Computed values

compound & symmetry & case & functional & remark & valence band maximum below the vacuum level [eV] \\
\hline
Al₂S₂Se & No. 12 & ultrathin sheet, 4 monolayers & HSE06+D3 & - & 6.5 \\
Mg₂ZnO₃ & - & (001) surface slab, around 13 Å thick, {100} surface in the parent cubic setting, substitutional Cd on the outermost Zn sites & DFT (LDA) & - & 3.5 \\
(110)-oriented SrAuP surface & No. 198 & thickness t = 9.3 Å & DFT-PBEsol & - & 2.6 \\
ordered PtS₀.₅Se₁.₅ & - & neutral Pt vacancy (V(Pt)) (next to 2 S and 4 Se) in a sheet, 24-atom host supercell & MS2 & - & 5.4 \\
(100)-oriented ordered In₀.₂Ga₀.₈As surface & No. 119 & thickness t = 6.1 Å & HISS+SOC & - & 5.5 \\
(100)-oriented Ag₂CuPS₄ surface & No. 82 & thickness t = 8.3 Å & DFT-r2SCAN & - & 5.7 \\
VNICl₃ & No. 2 & ultrathin sheet, 2 monolayers & rVV10 & - & 6.6 \\
(110)-oriented RbAuC₂ surface & No. 123 & thickness t = 9.5 Å & HSE12+SOC & - & 5.4 \\
4H-silver iodide & - & ultrathin sheet, 3 monolayers & r2SCAN+D3(BJ) & - & 5.9 \\
CoTeI & No. 11 & ultrathin sheet, 1 layer thick & rev-vdW-DF2 & - & 5.1 \\
(110)-oriented calcium silicon nitride surface & No. 122 & thickness t = 3.7 Å & HSEsol & - & 4.9 \\
BiSb₃Se₄Te₂ & No. 8 & ultrathin sheet, 1 layer thick & HSE03 & doubtful & 5.8 \\
(010)-oriented MgCd₂Te₃ surface & No. 9 & thickness t = 20.6 Å & DFT-HSE06 & - & 5.9 \\
(112̄0)-oriented TiSiC₂ surface & No. 156 & thickness t = 9.7 Å & DFT-PBEsol & - & 4.3 \\
(001)-oriented AlSiP₃ surface & No. 62 & thickness t = 6.1 Å & HSE12s & - & 5.6 \\
zirconium tetrafluoride & No. 68 & ultrathin sheet, 3 monolayers & EV93 & - & 9.3 \\
Sb₆S₄Se₂Te₃ & No. 8 & ultrathin sheet, 2 monolayers & r2SCAN+D3(BJ) & doubtful & 4.8 \\
ordered Hf₀.₆Zr₀.₄S₀.₈Se₁.₂ & No. 8 & ultrathin sheet, 1 layer thick & sX-LDA & doubtful & 6.4 \\
(100)-oriented KAu₃Sn₃ surface & No. 59 & thickness t = 4.7 Å & DFT-HSE06 & - & 3.5 \\
SiSbTe₃ & No. 148 & ultrathin sheet, 1 layer thick & r2SCAN+rVV10 & - & 5.1 \\
(112̄0)-oriented CsLaTe₂ surface & No. 166 & thickness t = 4.7 Å & DFT-r2SCAN & - & 5.0 \\
BeZn₂Te₃ & - & (100) surface slab, slab thickness ca. 8 Å, Miller indices {110} referred to the underlying cubic lattice & DFT-PBEsol & - & 5.2 \\
(101)-oriented actinium oxybromide surface & No. 129 & thickness t = 11.1 Å & TASK & - & 4.3 \\
(112̄0)-oriented lithium azide surface & No. 166 & thickness t = 4.9 Å & sX-LDA & - & 6.6 \\